When the reaction SiH2I2* → SiHI2* + H* on Si-terminated NbSi2(10-12) precovered with 5.2 I per nm² (1.53 nm² cell) is calculated with harmonic transition-state theory on RPBE//rev-vdW-DF2 (remark: the surface itself rearranges; any barrier to entering the layer is left out), the log10 of the reactive sticking probability at 300 °C, assuming no blocking by the layer is -16.9.

When an O atom (bonded to 1 Ga and 2 Zn; 2.86 Å from the defect) at an O vacancy holding two H (charge 0; as two H on metals; the missing O was bonded to 1 In, 1 Ga and 2 Zn; nearest metals Ga at 1.8 Å, Zn at 2.1 Å, In at 2.4 Å, Zn at 2.6 Å and Ga at 3.3 Å) in amorphous indium gallium zinc oxide with an atomic ratio of In:Ga:Zn = 1:1:4 is calculated with LAK on r2SCAN geometries (remark: such values missed their lab check; a learned potential made the glass), the nuclear quadrupole coupling constant C_Q of ¹⁷O is 5.32 MHz.

When B on C's site next to P on Si's site in 3C-SiC (F-43m) (3C polytype, charge +1, spin 1/2, about Cs symmetry, nucleus: P with 3 C at 1.83 Å and 1 B at 1.86 Å, part of the defect, 1.86 Å from the atom with the most spin) is calculated with r2SCAN on HSE06 geometries (remark: probably depends on the cell's size; the isotropic part lacks core polarization), the ³¹P isotropic hyperfine interaction a_iso is -39.2 MHz and the dipolar ³¹P hyperfine coupling T (A∥ = A_iso + 2T) is -1.68 MHz.

We ran LAK on r2SCAN geometries on Si3Ge (P-4m2) with Tl on 4.17% of the Si sites (1.5×10²¹ cm⁻³) (ordered alloy, periodic array of neutral dopants, site beside 2 Si and 2 Ge, at the undoped r2SCAN lattice, site symmetry mm2, no spin-orbit coupling) (remark: the same calculation in HSE06 missed its lab check; another form is close in energy, and other methods may prefer it) and found that its theoretical bandgap shift upon doping, measured between the host-like band edges is -0.291 eV.

When the third transition state in the aqueous cleavage of the Ga-Sb bond of GaCl2(H2O)-SbH2 (a cluster model of GaSb) by HBr (3 further explicit waters, etchant at 1 mol/L, its parts already together, a path on which the metal first binds the new group; at this point: Ga-Sb breaks) is calculated with B3LYP-D4/C-PCM (remark: the vibrations don't confirm a saddle), the Ga–Sb_LG distance (LG: leaving group) is 3.298 Å and the magnitude of the unstable-mode frequency is 26 1/cm.

We ran DFT-PBEsol on the band of the O-H stretch of weakly hydrogen-bonded OH bonded to Ga and In (one mode per cell) at the reacting site after the step O-H* + Si2Cl6 → O-Si(SiCl3)Cl2* + HCl (SiCl3 = trichlorosilyl) on a-InGaZnO4 with 6.9 surface OH sites per nm² (supercell cross-section 1.2 nm²) (remark: not checked against measurements; one small patch, and a learned potential made the glass; the product may have lower forms) and found that its IR intensity per cell with the field normal to the surface is 42 km/mol.

We ran DFT-r2SCAN on C trapped at a vacancy of N in TaN (P-62m) (C next to 5 Ta, including the vacancy's formation, C taken from diamond, removed N referred to the pure element) (remark: not checked against measurements) and found that its heat of solution without zero-point correction is 1.26 eV.

We ran DFT-r2SCAN on an O atom (bonded to 1 In, 1 Ga and 2 Zn; 2.89 Å from the defect) at an O vacancy holding one H (charge +1; as H on metal; the missing O was bonded to 3 In and 1 Zn; nearest metals In at 2.0 Å, Zn at 2.3 Å, In at 2.4 Å, In at 2.5 Å and Zn at 2.8 Å) in amorphous indium gallium zinc oxide with an atomic ratio of In:Ga:Zn = 2:1:3 (remark: not checked against measurements; a learned potential made the glass; without the cell's charged background, about 0.2 eV higher per unit of positive charge; with the core hole its sign may differ) and found that its initial-state O 1s binding energy relative to the average for oxygen in the defect-free film is 0.99 eV and its initial-state chemical shift of the O 1s XPS binding energy from the same atom's defect-free value is 0.27 eV.

We ran RPBE//rev-vdW-DF2 on the reaction Al(CH3CH(CH2)CH3)I* → Al(CH3CH(CH2)CH3)* + I* on Al/Cu-terminated θ-CuAl2(101) and found that its Ea from the adsorbed reactant is 0.30 eV.

When heavily selenium-doped 3C-SiC (F-43m) with 1.56% carbon-site substitution (7.6×10²⁰ cm⁻³) (non-SOC calculation, ordered array of neutral impurities, host at its undoped r2SCAN lattice constants) is calculated with DFT-r2SCAN (remark: not checked against measurements), the Fermi level relative to the conduction band minimum of the undoped host at the same electron concentration with a jellium background is 0.644 eV.

When a single Nb adatom on a free monolayer of MoS2, with one top S in 16 missing (prior to any reaction with the substrate) is calculated with rev-vdW-DF2 (remark: the same calculation in r2SCAN+rVV10 missed its lab check; the program warned about an electronic state), the Eb = E_slab + E_atom − E_slab+atom is 5.90 eV.

When zb-ZnO:Na,Ga with Na on 4.17% and Ga on 4.17% of cation sites (zero external stress, random alloy modelled by one Zn44Na2Ga2O48 SQS) is calculated with DFT-PBEsol (remark: not checked against measurements), the a-axis lattice parameter is 4.563 Å.

When the nitrogen-vacancy–hydrogen complex near the interface of SiO2-capped GaN(1-100) (0.5 Å from interface 1 on the GaN side) is calculated with HISS (remark: one site in one model; the passivant doesn't stay bonded at the defect; includes a wider rearrangement of the stack; the same calculation in HSE06 missed its lab check), the E(-1/-2) − EV, with EV of GaN is 4.00 eV.

We ran optB88-vdW//rev-vdW-DF2 on the reaction Zr(CH3O)(MeCp)2(CH3)(g) + 5/2 [AlI3]2(g) + 9/2 H2(g) → ZrAl3(s) + Al(MeCp)(g) + Al(CH3)I2(g) + cyclo[C(CH2)CHCHCHCH](g) + CO(g) + 13 HI(g) (remark: this method missed its lab check, putting depositions too far uphill) and found that its ΔEel for the reaction is 20.44 eV, its reaction free energy at 200 °C with each gas at 1 bar is 12.93 eV, its reaction free energy at 300 °C with each gas at 1 bar is 11.58 eV and its reaction free energy at 400 °C with each gas at 1 bar is 10.26 eV.

We ran binary-encounter-Bethe (BEB) theory on G0W0 levels//ωB97X-D3(BJ) on gaseous La(OH)3 (name: trihydroxolanthanum) (remark: not checked against measurements) and found that its peak electron-impact total ionization cross section (TICS) is 12.4 Å² and its electron energy at the ionization cross section maximum is 83 eV.

We ran DFT-r2SCAN on an O atom (bonded to 3 Ga; 3.60 Å from the defect) at interstitial H (charge +1; as a hydroxyl; nearest metals Ga at 2.5 Å, Ga at 2.6 Å, Ga at 2.6 Å, Ga at 2.7 Å and Ga at 3.3 Å) in amorphous gallium zinc oxide with an atomic Ga:Zn ratio of 5:1 (remark: such values missed their lab check; a learned potential made the glass; includes a lasting rearrangement of the glass) and found that its nuclear quadrupole coupling constant C_Q of ¹⁷O is -4.71 MHz and its asymmetry parameter η of the electric field gradient tensor is 0.78.

We ran DFT-r2SCAN on Zr diffusion along the coincidence interface of Ir(111) with Ti-terminated TiN(111) (matched at 16:13 surface cells, rotated by 13.9°, TiN strained by 0.8% and 0.8%) (remark: this method missed its lab check; an idealized interface; metastable, as the host can rebuild around the defect) and found that its activation energy for diffusion along [-101] (including any defect formation energy) is 3.57 eV, its activation energy for diffusion along [1-21] (including any defect formation energy) is 3.57 eV, its activation energy difference relative to bulk diffusion, along the easiest direction is -0.52 eV and its minimum Qgb plus segregation energy, relative to lattice diffusion is -0.51 eV.

We ran DFT-r2SCAN on a Hf atom (bonded to 6 O at 2.03 to 2.37 Å and 1 H at 2.17 Å; bonded to the added H; 3.0 Å into the amorphous HfO2 from the electrode's outer plane) at H on O's site (1.3 Å outside the electrode's outer plane) in a stack of sandwich of non-crystalline HfO2 between tungsten (110) slabs enriched in oxygen by 6.2 atoms per nm² (remark: one small model of the interface; the stack has a lower, rebuilt form) and found that its Bader charge on Hf in the ground state is 2.55 e and its electron gain Δn at the core-hole site (bands within ~1 eV of EF) is 0.70.

We ran r2SCAN+rVV10 on O-deficient, Gd-doped monoclinic HfO2 (P21/c), 6.25% of cation sites holding Gd and 1.56% of O sites empty for charge neutrality (in-plane cell vectors of the polar phase's (111) plane scaled by +2% biaxial strain, own orientation of lowest energy, one special quasi-random Hf30Gd2O63 cell) (remark: not checked against measurements; 4f levels left out) and found that its theoretical E_gap (counting any defect levels) is 4.19 eV.

We ran r2SCAN+rVV10 on the band of the Ru-O stretch of O bonded to three Ru and Ti (the higher in wavenumber of 2 such; one mode per cell) at the reacting site after the step Ti(NMe2)4 → Ti(NMe2)3* + NMe2* on Ru(0001) with hcp-site O at one-quarter-monolayer coverage in a (2×2) arrangement (supercell cross-section 1.0 nm²) (remark: the product may have lower forms) and found that its mean bond distance of the stretching bonds is 2.040 Å and its Cartesian spring constant between the bonded atoms along the internuclear axis is 8.8 eV/Å².

We ran DFT-HSE06 on Zn substituting for Se in free-standing monolayer 2H-WSe2 (remark: such values missed their lab check) and found that its (1−/2−) charge transition level above the VBM is 2.47 eV, its (1−/2−) charge transition level below the CBM is -0.39 eV and its (-1/-2) transition level referenced to vacuum is -3.00 eV.

We ran rev-vdW-DF2 on the reaction Ir(hfac)(CO)2* → Ir(CO)2* + hfac* on Ir(111) precovered with 7.4 Si per nm² (1.61 nm² cell, hfac: hexafluoroacetylacetonate) (remark: this method missed its lab check on clean surfaces' barriers; only an estimate, as no saddle converged) and found that its transition-state energy relative to the gas-phase reactant is -2.02 eV.

When the Ru_i defect in 1T-hafnium disulfide is calculated with r2SCAN+rVV10 with HSE06 band edges (remark: a lower state may be missing; a charge may not be stable; such peaks were too low in GaN), the luminescence band maximum for radiative capture of a hole by the defect with charge +1 is 1.16 eV.

We ran DFT-HSE06 on interstitial O in zinc-blende ZnSe (F-43m) and found that its closest oxygen–selenium distance, charge state +1 is 1.74 Å.